r2SCAN molecular dynamics gives the recoil ejection of F from the surface of chlorine-terminated silicon (111) surface (one Cl per topmost atom) after replacing 2.6 chlorine atoms per square nanometer with fluorine (PKA: F with 1 F–Si bond to the surface, depth from topmost atom: 0.45 Å, direction: outward normal, cell: 1.15 nm², temperature: 0 K) (remark: this method missed its lab check on differences between elements' cohesive energies; from the kinematics of one elastic head-on hit from behind, so not a sputtering threshold) a minimum He ion energy to give the threshold recoil of 11.5 eV, a minimum Ne ion energy to give the threshold recoil of 6.62 eV, a minimum Ar ion energy to give the threshold recoil of 7.57 eV, a minimum Kr ion energy to give the threshold recoil of 11.0 eV, a minimum Xe ion energy to give the threshold recoil of 15.0 eV and a minimum electron energy to give the threshold recoil of 54.4 keV.